Crystal & System & Theory & Remark & log10 θ$_{eq}$ of the intact molecule at 250 °C, neglecting reactions \\
\hline
a-SiO$_2$ (4.1 OH/nm²) & Mo(CO)6 adsorbed on a full inhibitor layer of trimethoxy(propyl)silane (bound by Si(nPr)(OMe)3 + H* → SiC5H13O2* + CH4O; 2.8 per nm²), less one molecule per cell,, surface cell area 1.45 nm², p = 10 Pa & transition-state theory on rev-vdW-DF2//r2SCAN+rVV10 & not checked against measurements; one patch of a glass that a learned potential made; the slab has a lower form; with estimated vibrations & -7.9 \\